planar-constrained hexagonal h-AlN with 12.5% of the cations replaced by Zn and 4.17% by W, zero external stress, random alloy modelled by one Al<sub>40</sub>Zn<sub>6</sub>W<sub>2</sub>N<sub>48</sub> SQS; r²SCAN (remark: not checked against measurements); a-axis lattice parameter: 3.316 Å; c-axis lattice constant: 4.251 Å
HfO<sub>2</sub>:Ce (Pca2₁, Ce on 12.5% of cation sites), (001) film, -2% biaxial strain, one Hf<sub>28</sub>Ce<sub>4</sub>O<sub>64</sub> SQS; r²SCAN (remark: not checked against measurements); a-axis lattice parameter: 5.183 Å; b-axis length: 4.983 Å; c-axis lattice constant: 5.191 Å